First-principles data

1. BaSrZr2O6 in P4/mmm: DFT-PBE (remark: doubtful) formation energy -3.28 eV per atom
2. TaMoCN in Cm: DFT (r2SCAN) (remark: doubtful: it includes the strain energy of another functional's geometry) formation energy -0.73 eV per atom